First-principles data

Q: What does r²SCAN give for BaRu2Ga5 [C2/m]?
A: The net spin moment is 0.00 μB per atom.

Q: What does LAK give for Ba20Ca20Mg19Si3P38 [Cm]?
A: The volume per atom is 26.9 Å^3/atom.

Q: What does r²SCAN+rVV10 give for LiHf2S4 [Fd-3m]?
A: The net spin moment is 0.00 μB per atom.

Q: What does the study of doping limits (r²SCAN, against HSE06's band edges) give for PbZn7Al16O32 [P-43m]?
A: The n-type dopability limit below the conduction-band minimum (CBM) is 2.70 eV.

Q: What does GGA-PBEsol give for HfGe3O8 [P-3m1]?
A: The mass density is 6.91 g cm⁻³ and the energy relative to competing phases is 72 meV atom⁻¹.

Q: What does r²SCAN give for Ti2CuAuSi2 [Immm]?
A: The calculated energy band gap is 0.00 eV.

Q: What does HSE06 give for KAgZnSiO4 [Pc]?
A: The calculated energy band gap is 3.34 eV.

Experimentally, P2O5 (amorphous) has an optical gap of 8.6 eV (UV absorption edge).
Q: What does r²SCAN give for P2O5 [P41212]?
A: The calculated energy band gap is 5.06 eV.

Task: estimate the r²SCAN result for the (110) facet of Ca3AuN [Pm-3m].
Answer: γ_surf 0.80 J/m²

Task: estimate the r²SCAN+rVV10 result for the (20-3) surface of MgCdSb4SiBr8 [Cm] (remark: may be polar).
Answer: γ_surf 0.29 J/m²

Task: estimate the r²SCAN+rVV10 result for Ba3As2Se6 [R3c].
Answer: G 16 GPa and Young's modulus 40 GPa

Q: What does r²SCAN give for MgZr2N3 [I4/mmm]?
A: The volume per atom is 11.6 Å^3/atom.

Q: What does r²SCAN give for ReMnCo2 [Cmcm]?
A: The net spin moment is 1.78 μB per atom.

Task: estimate the r²SCAN+rVV10 result for AgSi2P3 [Cmc21].
Answer: net spin moment 0.00 μB per atom

Task: estimate the r²SCAN+rVV10 result for Ta2WO8 [Cmcm].
Answer: mass density 7.36 g cm⁻³, energy relative to competing phases 79 meV atom⁻¹ and cohesive energy per atom 7.11 eV/atom

Task: estimate the r²SCAN result for CaO [I4/m].
Answer: vertical energy gap from the conduction band edge to the next band up 1.23 eV, smallest energy separation to the next band among states near the valence band maximum 0.00 eV, hole effective mass in the lightest direction 0.68 m0, effective hole mass mh* along the direction of largest mass 2.92 m0, energy separation between the VBM and the opposite-spin valence band edge 0.00 eV and separation ΔE between the top valence band and the next lower band at the hole band edge 0.24 eV